DFT results

AgHg₂InTe₃Se [#8] by MS0 => energy of mixing from AgHg2InSe4 and AgHg2InTe4 in the I-42m structure 4.975 meV/atom